First-principles data

Sr2Mg2SiGe [P4mm], -2.25% uniaxial strain along [110] | SCAN | volume: 26 Å³ per atom
Zn3S2Te [#44] | MS1 | volume: 23 Å³ per atom